Simulation summary

hybrid DFT (HSE06) run on tetragonal LaCu2Zn2 (I4/mmm), (110) in-plane biaxial strain of +3% finished: calculated bandgap = 0.00 eV
DFT (r2SCAN) run on tetragonal HgSn4SeTe4 (I4mm), lattice fixed to that of PbSn4SeTe4 (remark: doubtful) finished: density of electronic states g(E) within roughly 0.2 eV on either side of the Fermi level = 0.271 states/eV per atom
DFT (PBEsol) run on tetragonal SrCu2In2 (I4/mmm) finished: lowest Γ-point phonon frequency excluding acoustic modes (imaginary reported as negative) = 88.47 1/cm
DFT (r2SCAN) run on rhombohedral Mg2Cd4ZnS7 (R3m), lattice fixed to that of Mg2Cd4ZnSe7 finished: average distance from each atom to its closest neighbor = 2.570 angstrom, ⟨d⟩ from the S site to its 4 NNs = 2.605 angstrom
DFT (PBEsol) run on LuO2 (C2/m) finished: ε(0) = 11.0
rVV10 run on TiSe2 (P63mc), -1.6% biaxial strain in the (0001) plane finished: density of electronic states g(E) within roughly 0.2 eV on either side of the Fermi level = 0.352 states/eV per atom, strain energy = 4.677 meV atom⁻¹, avg. in-plane stress (+ = tension) = -1.894 GPa
DFT (PBEsol) run on tetragonal MoPt4 (I4/m) finished: electron-phonon resistivity at 300 K = 23.5 uOhm cm
DFT-LDA run on tetragonal Li4OCl2 (I4/mmm) finished: ε(0) = 15.8
r2SCAN-L run on tetragonal Hf3Te2 (I4/mmm), (001) in-plane biaxial strain of +0.75% finished: density of electronic states g(E) within roughly 0.2 eV on either side of the Fermi level = 0.488 states/eV per atom
DFT (r2SCAN) run on face-centered cubic Pt, (110) in-plane biaxial strain of +1% finished: density of electronic states g(E) within roughly 0.2 eV on either side of the Fermi level = 1.746 states/eV per atom, average electron speed at the Fermi level = 4.348 10⁵ m/s, direction-averaged Drude plasma frequency = 8.783 eV, orientation-averaged ρλ product = 3.667 10⁻¹⁶ Ω m², strain energy = 2.694 meV atom⁻¹, avg. in-plane stress (+ = tension) = 2.993 GPa; vs measured: unstrained Pt (fcc, Fm-3m): plasma energy 5.15 eV (optical)
hybrid DFT (HSE06) run on tetragonal BaZnGa3 (I4mm) finished: C33 = 84.88 GPa, C44 = 42.16 GPa, νH = 0.215, longitudinal wave velocity of the polycrystalline aggregate = 3.950 km/s, transverse acoustic velocity vT in polycrystalline form = 2.379 km/s, elastic-constant Debye temperature TD = 277.6 K
PBEsol+DMFT run on monoclinic Ti3CN2 (Cm) finished: largest screened d-shell local moment in the paramagnetic phase = 0.181 μ_B, largest instantaneous d-shell moment m_inst = 1.481 μ_B, m*/m_band = 1.216